Calculated properties

When an isolated Si adatom on Mg(0001) is calculated with transition-state theory on PBEsol with r2SCAN+rVV10's prefactor (remark: the same calculation in r2SCAN+rVV10 missed its lab check on barriers; the prefactor is assumed, and may be tenfold off), the k_ex per path, adatom ↔ surface atom (T = 25 °C) is 6.7e+08 s⁻¹, the k_ex per path, adatom ↔ surface atom (T = 100 °C) is 4e+09 s⁻¹, the k_ex per path, adatom ↔ surface atom (T = 250 °C) is 3.1e+10 s⁻¹ and the k_ex per path, adatom ↔ surface atom (T = 400 °C) is 9.8e+10 s⁻¹.
When a Mn atom (in C7H9Mn; bonded to 5 C, and to Si of the surface) of the adsorbed product of the step Si-H* + Mn(EtCp)2 → Si-Mn(EtCp)* + EtCpH on (2×1)-reconstructed Si(100) surface with each dimer atom capped by one H (areal coverage of 0.85 per square nanometer) is calculated with r2SCAN on r2SCAN+rVV10 geometries (remark: the product may have lower forms), the Bader charge on Mn in the ground state is 0.94 e and the m_spin at the Mn site (ground state) is 4.13 μB.
When Ir(EtCp)(cod) adsorbed on Ir(211) precovered with 7.7 CO per nm² (1.82 nm² cell, cod: 1,5-cyclooctadiene) is calculated with rev-vdW-DF2 (remark: this method missed its lab check on clean surfaces), the adsorption energy E_ads (negative = bound) is -1.88 eV.
When the reaction Ta(cyclo[CCHCHCHCH])(CO)4* → Ta(CO)4* + cyclo[CCHCHCHCH]* on N-terminated ε-TaN(10-11) is calculated with harmonic transition-state theory on rev-vdW-DF2 (remark: this method missed its lab check on barriers), the log₁₀(k_−1/s⁻¹), reverse step, per site with θ = 1 for each reacting adsorbate, T = 300 °C is -2.8.
When C2H5 on chd-precovered Ru(0001) (1.9 chd/nm²) (1.59 nm² cell, chd: 1,3-cyclohexadiene) is calculated with optB88-vdW//rev-vdW-DF2 (remark: the same calculation in rev-vdW-DF2 missed its lab check on clean surfaces), the E_form using CH4 gas and H2 gas as references is 0.94 eV.
When an O vacancy (charge 0; 0.4 Å into the amorphous SiO2 from the interface; nearest its centre are Si at 1.4 Å, Si at 1.4 Å and O at 2.3 Å) in a stack of layer of SiO2 on top of Si3N4 is calculated with PBEsol on HSE06 geometries (remark: atoms' shifts narrowly missed their lab check; one small model of the interface), the initial-state N 1s BE with the defect minus that without it, for one atom 2.6 Å from the defect center is 0.19 eV, the initial-state O 1s BE with the defect minus that without it, for one atom 2.7 Å from the defect center is -0.12 eV, the initial-state O 1s BE with the defect minus that without it, for one atom 2.9 Å from the defect center is 0.07 eV, the initial-state Si 2p BE with the defect minus that without it, for one atom 3.4 Å from the defect center is 0.05 eV, the initial-state N 1s BE with the defect minus that without it, for one atom 3.6 Å from the defect center is -0.03 eV and the defect-induced Si 2p XPS binding energy shift in the initial-state approximation, averaged over 2 atoms located 3.6 Å from the center of the defect is -0.01 eV.
We ran r2SCAN-D4/SMD//B3LYP-D4 on the aqueous cleavage of the Si-Si bond of SiH2(OH)-SiH3 (a cluster model of silicon) by F⁻ with NH4⁺ (3 further explicit waters, etchant at 1 mol/L, its parts already together, associative path) (remark: this method missed its lab check) and found that its Δ‡G at 25 °C (greatest increase from the reactants or any preceding local minimum) is 57.0 kJ mol⁻¹ and its log10 of the Eyring rate constant per bond (s⁻¹) at 25 °C and 1 M preassociated etchant is 2.8.
When Si2N2O/Si(001) interface with a nearby oxygen vacancy (1.8 Å from interface 2 on the amorphous Si2N2O side, bonded to 2 Si atoms, E_F at the valence-band top of Si, relative to molecular O2) is calculated with DFT-HSE06 (remark: one site in one model; the defect moves or rebonds away from this site; not checked against measurements), the formation energy for a defect charge of 0 is 4.84 eV.
When interstitial H in amorphous In-Sn-Zn oxide (In:Sn:Zn = 4:1:1) (Fermi level at the conduction band minimum, against ½H2) is calculated with HISS (remark: a learned potential made the glass; not checked against measurements; some of its traps are shallow in r2SCAN, and may ionise in a larger cell), the standard deviation of the formation energy over sites, charge state -1 is 0.55 eV.
We ran HSE06 ΔSCF on r2SCAN+rVV10 geometries on a C atom (in CH3O; bonded to 3 H and O) of the adsorbed product of the step MeOH → OMe* + H* (MeOH dissociates at a bond to H) on pristine (10-10)-oriented slab of wurtzite-phase ZnO (areal coverage of 0.75 per square nanometer) (remark: the product may have lower forms) and found that its C 1s binding energy (referenced to the vacuum level of the adsorbate-free surface, calibrated to one measured line) is 290.91 eV.
When Li-doped ZnTe (F-43m, 5.6×10²⁰ cm⁻³, 3.12% of Zn sites substituted) (periodic impurity array (q = 0), undoped r2SCAN+rVV10 latt. params., w/o SOC) is calculated with LAK on r2SCAN geometries (remark: not checked against measurements), the depth of the Fermi level below the VBM is 0.155 eV and the ε_c − ε_F is 2.307 eV.
When interstitial W in alpha-MoO3 (space group Pnma) (with the pure elements as reservoirs) is calculated with DFT-HSE06 (remark: a lower state may be missing; a hybrid suits this metal reservoir poorly; not checked against measurements), the defect formation energy at the valence band maximum (q = 0) is -0.79 eV.